First-principles data

With rev-vdW-DF2, we obtain for pyrrole adsorbed on bare Co(0001) (1.19 intact molecules per nm²) a d_min(C_ads-Co_surf) of 2.04 Å.
Calculations on the transition state of the gas-phase protolysis ZnCl2 + HI → ZnClI + HCl (singlet path) with ωB97X-D3(BJ) yield a r(H–Cl) for the bond being formed of 1.70 Å and a Mayer bond index for the forming H-Cl bond of 0.32.
With PBE0-D3(BJ)//ωB97X-D3(BJ), we obtain for the gas-phase dissociative ionization e⁻ + GaCl(NH2) → Ga(NH2)⁺ + Cl + 2 e⁻ (remark: not checked against measurements) a thermochemical threshold at 0 K of 10.96 eV.
Calculations on the As_C defect in 4H-SiC (P63mc) (4H phase, defect on the C h site, charge state +1, without free-carrier scattering, orientationally averaged) with r2SCAN + T-matrix and Boltzmann transport (remark: this method missed its lab check on dopants that give free carriers; the defect's scattering is probably a little low; rough, as it's largely extrapolated to long waves) yield a 300 K lattice thermal conductivity at a defect density of 1E21 cm-3 of 74.4 W/m-K.
With HSE06 on r2SCAN geometries, we obtain for an O atom (of a hydroxyl; neighbours Zn at 2.07 Å (which has 5 O), In at 2.30 Å (5 O); H at 0.971 Å; 0.97 Å from the defect) at interstitial H (charge -1; as a hydroxyl; nearest metals Zn at 2.4 Å, Ga at 2.4 Å, Zn at 2.5 Å, In at 2.7 Å and In at 2.8 Å) in amorphous InGaZnO4 (remark: such values missed their lab check; a learned potential made the glass; metals trap two of the electrons, and in HSE06 such forms are almost never as stable as charge +1) a ¹⁷O QCC (C_Q) of -6.03 MHz and an electric-field-gradient (EFG) asymmetry η of 0.56.
Calculations on a surface Al atom (bonded to 3 N, and to Cl of the adsorbate; 0.1 Å below the adsorbate-free surface's top heavy atom) beside intact adsorbed SiMe3Cl on pristine AlN (10-10) facet (adsorption density 1.08 nm⁻²) with r2SCAN+rVV10 (remark: at best metastable, as a reacted form is lower) yield a length of the shortest aluminum–nitrogen bond of 1.79 Å, a maximum Al–N bond length of 1.86 Å and an Al–Cl(ads) bond length of 2.43 Å.
Calculations on off-center H on Ru's site in RuAl (Pm-3m) with RPBE (remark: not checked against measurements) yield a relative formation energy of H (most stable site = 0) under extreme Ru-rich conditions, at which a native defect forms at no energy cost of 1.41 eV, a relative formation energy of H (most stable site = 0) under extreme Al-rich conditions, at which a native defect forms at no energy cost of 0.37 eV and a relative formation energy of H (most stable site = 0) at chemical potentials midway between the two limits of 0.89 eV.
Calculations on the isolated neutral K–Hg diatomic system (for the lowest state found, signed by the polarity of the mercury end) with scalar-relativistic r2SCAN yield a permanent dipole moment (PDM) at R = 0.7 Å of -2.37 D, a permanent dipole moment (PDM) at R = 0.8 Å of -1.66 D, a permanent dipole moment (PDM) at R = 0.9 Å of -1.96 D, a permanent dipole moment (PDM) at R = 1 Å of -2.70 D, a permanent dipole moment (PDM) at R = 1.1 Å of -3.59 D and a permanent dipole moment (PDM) at R = 1.2 Å of -4.45 D.
With r²SCAN, we obtain for the Ag_Si defect in beta-Si3N4 (P63/m) (charge state -3) a Bader atomic charge at a single Si site (distance to defect centre: 3.2 Å) of 3.08 e, a Bader atomic charge at a single N site (distance to defect centre: 3.2 Å) of -2.32 e, a Bader atomic charge at a single Si site (distance to defect centre: 3.3 Å) of 3.08 e and a Bader atomic charge at a single N site (distance to defect centre: 3.4 Å) of -2.32 e.
Calculations on tetrakis(dimethylamido)hafnium adsorbed on a full inhibitor layer of methoxytrimethylsilane (bound by SiMe3(OMe) + H* → SiC3H9* + CH4O; 2.5 per nm²) on amorphous HfO2 with 6.7 OH/nm² (slab cell with a surface area of 1.19 nm²) with ωB97M-V//r2SCAN+rVV10 (remark: not checked against measurements; one patch of a glass that a learned potential made) yield a molecular adsorption energy (negative if bound) of -1.05 eV.
With HISS, we obtain for a Si DB backed by three Si atoms near the Si(001)/Al2O3 interface (0.9 Å into the Si from interface 1, the upper (001) face of Si against Al2O3, total charge 0, reaction: Si-H + HF → Si-F + H2) (remark: one path at one site in one model; the bonds that change differ from those named; not checked against measurements) an ETS − EIS of 2.00 eV, a reverse barrier of 2.05 eV and an energy change of the reaction (products minus reactants) of -0.05 eV.
Calculations on gas-phase elimination of atomic hydrogen from GeHFCl⁺ yielding GeFCl⁺ with ωB97M-V//ωB97X-D3(BJ) (remark: not checked against measurements) yield a dissociation energy (T = 0 K) of 3.32 eV.
With rev-vdW-DF2//r2SCAN+rVV10, we obtain for C5Me5H adsorbed on hydroxylated α-Al2O3(0001), with 15.3 bridging OH per nm² (0.73 intact molecules per nm²) (remark: not checked against measurements) a ΔE_ads (negative means binding) of -0.89 eV.
With RPBE//rev-vdW-DF2, we obtain for SiH3OH adsorbed on W(110) (remark: the same calculation in rev-vdW-DF2 missed its lab check; some starts fell apart, so it may be short-lived) a binding energy to the surface (negative if bound) of -2.19 eV and an energy of formation from H2O(g), SiH4(g) and H2(g) of -2.70 eV.
Calculations on the gas-phase dissociative ionization e⁻ + IMe → C4H5N2 (SMILES C[N+]1=[C-][N]C=C1) + CH3⁺ + 2 e⁻ (parent molecule: 1,3-dimethylimidazol-2-ylidene) with ωB97M-V//ωB97X-D3(BJ) yield a thermochemical threshold at 0 K of 13.06 eV.
With PBEsol + Landauer transport, we obtain for Cl at the (11-22)[1-100] symmetric tilt grain boundary in hcp Ru (substituting for Ru, 1.06 solute atoms per nm²) (remark: the same calculation in r2SCAN missed its lab check on pure metals' clean boundaries; may not be converged) a ΔRA relative to the clean boundary of 0.096 fΩ m², a RA of 0.489 fΩ m², a mean reflection coefficient for electrons of 45.0 % and a Landauer conductance divided by cross-sectional area of 0.9200 ×10¹⁵ S/m².